Ti2Pt3 in Cmcm by PET-OMat-S (machine-learned potential) -> bulk modulus 185 GPa
C10H18Br2Sb4Te2Sn in P-1, #2 by DD-r²SCANH -> calculated smallest direct gap 2.060 eV
Cu2CdPbTe4 in I-42m by N12 -> volume 30.7 Å³/atom
MgLi2SnSe4 in I-4, #82 by PET-MAD-S 1.6 (machine-learned potential) -> volume 25.8 Å³/atom